Simulation summary

Calculations on a C atom (bonded to 3 C and Sc; one of 2 alike) of intact adsorbed Sc(MeCp)3 on hydroxylated α-cristobalite SiO2(101) (single silanols, 4.9 OH/nm²) (at a coverage of 0.61/nm²) with r2SCAN ΔSCF on r2SCAN+rVV10 geometries (remark: its lab check passed, but had no case like this; partly dissociated, with a bond stretched by over 18%) yield a C 1s core ionization energy (relative to the vacuum level of the surface with no adsorbate, calibrated using one experimental peak) of 289.39 eV.